We ran r2SCAN on Si substituting for Co at the coincidence interface of B20 CoSi(001) with Ta-terminated WC-type TaN(0001) (one antisite atom per 1.54 nm², matched at 8:21 surface cells, rotated by 0°, TaN strained by -0.5% and -1.5%) (remark: not checked against measurements; an idealized interface, with no sites tried inside the TaN; the host has moments that may be an artifact; the interface was relaxed in a higher electronic state) and found that its solute segregation energy to the energetically preferred site from a substitutional site in bulk CoSi (negative if bound) is -1.99 eV.